Task: estimate the r2SCAN+rVV10 result for a freestanding sheet of InGaSTe (space group P-3m1) (1 layer) (remark: doubtful: it includes the strain energy of another functional's geometry).
Answer: formation energy per atom -0.41 eV/atom